When an isolated sheet of ordered ZrS1.25Se0.75 (both in-plane lattice constants changed by +1.6%) is calculated with r²SCAN, the VBM depth below vacuum is 6.37 eV.